First-principles data

H2 Sc2 Se1 Te1 (P-6m2) was studied in GGA-PBEsol, where its K_0 equals 92 GPa.
Within GGA-PBEsol, ordered CuGa0.5Al1.5 (P-4m2) is found to have a K_0 of 103 GPa.
Cu1 F6 Te1 (Fm-3m) was studied in GGA-PBEsol, where its K_0 equals 76 GPa.
Within GGA-PBEsol, Pd4 Si1 (Cmmm) is found to have a K_0 of 188 GPa. In experiments on Pd4 Si1 (amorphous), the bulk modulus is 178.5 GPa.
Within GGA-PBEsol, Nb (Fd-3m) is found to have a K_0 of 183 GPa. Experiment gives Nb (bcc, Im-3m) a bulk modulus of 168 GPa (293 K, adiabatic).
Al1 Rh1 (R-3m) was studied in PET-OMAD-S (machine-learned potential), where its K_0 equals 190 GPa.
Within HSE, Ag5 Y1 (F-43m) is found to have a K_0 of 82 GPa.
Within GGA-PBEsol, B2 Ge1 O6 Pb1 (R-3) is found to have a K_0 of 131 GPa.
Cd5 Hg1 S5 Se1 (P3m1) was studied in Stillinger-Weber (force field), where its K_0 equals 60 GPa.
Within MACE-MPA-0 (machine-learned potential), Ca2 S1 Te4 Zn3 (R3m) is found to have a K_0 of 38 GPa.
Within MACE-MPA-0 (machine-learned potential), Sr2CdCu (R3m) is found to have a K_0 of 19 GPa.
Within GGA-PBEsol, Ti4InGeC2 (P-6m2) is found to have a K_0 of 152 GPa.
Within PET-OMAD-S (machine-learned potential), ZnInAsS (R3m) is found to have a K_0 of 59 GPa.
Within MACE-MPA-0 (machine-learned potential), O7 P2 Sr2 (C2/m) is found to have a K_0 of 79 GPa.
Within rVV10, Be1 Br3 I1 Zn1 (P1) is found to have a K_0 of 12 GPa.
Within GGA-PBEsol, ordered Mg0.25Cd0.5Zn0.25Te (I-4) is found to have a K_0 of 42 GPa.
Within GGA-PBEsol, ReIn (P6/mmm) is found to have a K_0 of 168 GPa.
Within SevenNet-l3i5 (machine-learned potential), Br3 Cs1 K2 (Immm) is found to have a K_0 of 12 GPa.
Within PET-OMAD-S (machine-learned potential), ordered In0.25Al0.75As0.5Sb0.5 (Pm) is found to have a K_0 of 55 GPa.
Br2 Fr1 K1 Na1 O1 Rb1 (Imm2) was studied in GGA-PBEsol, where its K_0 equals 16 GPa.
Cu3 Ni2 Pt1 (P-6m2) was studied in GGA-PBEsol, where its K_0 equals 207 GPa.
Within GGA-PBEsol, Cu2 Ta1 Ti1 (Fm-3m) is found to have a K_0 of 178 GPa.
Within MACE-MPA-0 (machine-learned potential), ordered MgSe0.2Te0.8 (I-4m2) is found to have a K_0 of 39 GPa.
Within GGA-PBEsol, WNi8 (I4/mmm) is found to have a K_0 of 249 GPa.